Computed values

formula  symmetry  theory  result
Sr8Cu4Mn6O15S4  C2/m  r2SCAN meta-GGA  magnetic moment 0.20 μB/atom
Sc-Zr-Zn-Ga compound ScZrZn2Ga2  P-3m1  r2SCAN meta-GGA  electrons per atom (filled shells, Sc 3d) 2.0; band centre from the Fermi level (filled shells, Sc 3d) -1.82 eV; electrons per atom (filled shells, Zr 4d) 3.3; band centre from the Fermi level (filled shells, Zr 4d) -2.04 eV; electrons per atom (filled shells, Zn 3d) 9.9; band centre from the Fermi level (filled shells, Zn 3d) -7.66 eV